## LiSn2Te3 [P-3m1, trigonal]
r²SCAN+rVV10 results
mass per unit volume: 6.05 g/cm³
E_hull (compound itself excluded from the hull): 14 meV atom⁻¹
atomisation energy per atom: 3.15 eV atom⁻¹
total density of states (TDOS) at E_F: 0.42 per eV per atom

## InZrF7 [P21/c]
r2SCAN results
mass per unit volume: 4.53 g/cm³
E_hull (compound itself excluded from the hull): 13 meV atom⁻¹
atomisation energy per atom: 5.07 eV atom⁻¹

## Na12Li3CuMg4Mo12O48 [R-3, rhombohedral]
r2SCAN results
mass per unit volume: 3.83 g/cm³
E_hull (compound itself excluded from the hull): 15 meV atom⁻¹
atomisation energy per atom: 5.17 eV atom⁻¹

## KSr2CuO3 [Pmma]
r2SCAN results
mass per unit volume: 4.41 g/cm³
E_hull (compound itself excluded from the hull): 28 meV atom⁻¹
atomisation energy per atom: 4.55 eV atom⁻¹